According to r²SCAN, a neutral V_Al center in Al3Ge2O14SbSr3 (P321, no. 150) has a change of the net moment by a vacancy of 1 μB.

At the r²SCAN level, a neutral V_Sc center in MoO4Sc (Pbcn, no. 60) shows a change of the net moment by a vacancy of 0.02 μB.

According to r²SCAN, a neutral Ir vacancy in ZrMnIr (Imma) has a change of the net moment by a vacancy of 0.00 μB.

At the r2SCAN+rVV10 level, a neutral Te vacancy in BiSbTe2 (P3m1) shows a change of the net moment by a vacancy of 0.00 μB.

At the r²SCAN level, a neutral V_O center in Cd3O4Zn (Pmn2_1, no. 31) shows a change of the net moment by a vacancy of 0.00 μB.

According to r²SCAN, a neutral V_C center in CPbZr2 MAX phase has a change of the net moment by a vacancy of 0.00 μB.

At the HSE level, a neutral V_O center in rutile GeO2 shows a change of the net moment by a vacancy of 0.00 μB.

At the r²SCAN level, a neutral V_Se center in GeSc2Se (R-3m, no. 166) shows a change of the net moment by a vacancy of 1.04 μB.

According to r²SCAN, a neutral O vacancy in BaZrO3 (R-3) has a change of the net moment by a vacancy of 0.00 μB.

According to r²SCAN, a neutral Sn vacancy in LaPdSn (P-62m) has a change of the net moment by a vacancy of 0.00 μB.

At the r2SCAN+rVV10 level, a neutral V_Te center in Bi2Pb3Te6 (R-3m, no. 166) shows a change of the net moment by a vacancy of 0.00 μB.

At the r2SCAN+rVV10 level, a neutral V_Hg center in CdHgTe2 (P-4m2, no. 115) shows a change of the net moment by a vacancy of 0.00 μB.